Computed values

Compound & Space group & Case & experiment & Functional & Remark & Result \\
\hline
CaRuGa2 & R-3m & (11-20) surface, 8.4 Å film & - & DFT (r2SCAN) & - & work function Φ 4.31 eV \\
rhombohedral AuCoO$_2$ (11$\bar{2}$0) & R$\bar{3}$m & thickness t = 10.0 Å & - & hybrid DFT (HSE06) & - & ionisation energy 4.81 eV \\
cubic Cu$_5$ZnO$_8$ & F$\bar{4}$3m & V$_{O}$ (q = 0) center (next to 4 Cu), periodic cell with 28 atoms & - & HSE12 & doubtful & total magnetic moment per cell 10 μB; largest single-site spin moment (m$_{max}$) 1.036 μB \\
trigonal Zr$_2$PdNi$_3$Al$_2$ & P3m1 & V$_{Zr}$ (q = 0) center (next to 6 Al, 7 Ni and 1 Pd), periodic cell with 32 atoms & - & DFT (LDA) & - & DOS near E$_F$ (about ±0.4 eV) 0.634 states/eV per atom \\
ringwoodite (Mg$_2$SiO$_4$) & - & Cu$_{Si}$ center, sublattice concentration 1/8 & - & mBEEF & - & total magnetic moment per cell 3 μB; largest single-site spin moment (m$_{max}$) 1.069 μB \\
orthorhombic In$_2$AlSb$_3$ (010) & Imm2 & thickness t = 13.5 Å & - & DFT (PBEsol) & - & theoretical minimum direct band gap 0.827 eV \\
orthorhombic Te (010) & P2$_1$2$_1$2$_1$ & thickness t = 12.7 Å & Te (P3121): ionisation energy = 4.9 eV (photoemission threshold) & hybrid DFT (HSE06) & - & ionisation energy 4.84 eV \\
rhombohedral BaSrPbV$_2$O$_8$ & R3m & - & - & DFT (PBEsol) & doubtful & harmonic mean of the directional hole effective masses 2.259 m_e \\
orthorhombic CdGaNO & Pca2$_1$ & - & - & SevenNet-l3i5 (machine-learned potential) & - & heat of formation -0.76 eV atom⁻¹ \\
monoclinic Ti$_3$Se$_4$ (110) & C2/m & thickness t = 10.0 Å & - & PBEsol+DMFT & - & largest lasting magnetic moment of any d shell in the paramagnetic regime 0.465 μB; instantaneous d-shell moment (maximum over sites) 1.624 μB; m*/m$_{band}$ 1.421 \\
rhombohedral SrCa$_2$Zn$_2$Si$_2$ & R$\bar{3}$m & - & - & HISS & - & DOS near E$_F$ (about ±0.4 eV) 0.270 states/eV per atom \\
Sb3Te2S & P-3m1 & - & - & B3LYP & - & theoretical energy gap between occupied and unoccupied states 0.032 eV \\
YHOSe & P21/m & (100) surface, 10.3 Å film & - & r2SCAN+D3(BJ) & - & ionisation energy 5.50 eV \\
tetragonal La$_2$YNi & P4mm & - & - & DFT (PBEsol) & - & heat of formation -0.11 eV atom⁻¹ \\
tetragonal PdSi$_3$P$_4$ & I$\bar{4}$2m & Bi$_{Si}$ center (site 2 of 2), sublattice concentration 1/12 & - & DFT (r2SCAN) & - & a-axis lattice constant 5.337 Å; lattice parameter c 10.58 Å; doped-site bond distance d$_{avg}$, averaged over the 4 nearest neighbours 2.661 Å; relative change in volume per atom 3.455 % \\
In6GaAs7 & P1 & - & - & vdW-DF & - & theoretical energy gap between occupied and unoccupied states 0.000 eV \\